{"compound": "BaGa4Se7", "space_group": "Pc", "method": "HSE06", "calculated direct band gap [eV]": 2.57, "calculated energy gap including spin-orbit interaction [eV]": 2.47, "observed": "band gap 2.64 eV"}
{"compound": "tetragonal BaO4W", "method": "HSE06", "calculated direct band gap [eV]": 6.47, "calculated energy gap including spin-orbit interaction [eV]": 6.37, "density [g/cc]": 6.29, "decomposition energy ΔEd (compound minus competing phases) [meV/atom]": -113, "observed": "density 6.4 g/cm³ (tetragonal)"}
{"compound": "scheelite SrWO4", "space_group": "I41/a", "method": "HSE06+D3", "calculated direct band gap [eV]": 6.17, "calculated energy gap including spin-orbit interaction [eV]": 6.13, "density [g/cc]": 6.50, "decomposition energy ΔEd (compound minus competing phases) [meV/atom]": -98, "observed": "density 6.354 g/cm³ (scheelite)"}
{"compound": "C3N6Y2", "space_group": "C2/m", "method": "r2SCANh", "calculated direct band gap [eV]": 3.67, "density [g/cc]": 3.54, "decomposition energy ΔEd (compound minus competing phases) [meV/atom]": -216}
{"compound": "InLa3O6", "space_group": "R-3", "method": "HSE06", "calculated direct band gap [eV]": 5.04, "calculated energy gap including spin-orbit interaction [eV]": 4.95}
{"compound": "monoclinic F6KRb2Y", "method": "HSE06", "calculated direct band gap [eV]": 8.57, "calculated energy gap including spin-orbit interaction [eV]": 8.51, "density [g/cc]": 3.39, "decomposition energy ΔEd (compound minus competing phases) [meV/atom]": -7}
{"compound": "BaN2Ti", "space_group": "P2_1/c", "method": "HSE06", "calculated direct band gap [eV]": 2.64, "calculated energy gap including spin-orbit interaction [eV]": 2.64}
{"compound": "Fe2O6W", "space_group": "Pbcn", "method": "HSE06", "calculated direct band gap [eV]": 2.97, "calculated energy gap including spin-orbit interaction [eV]": 2.94}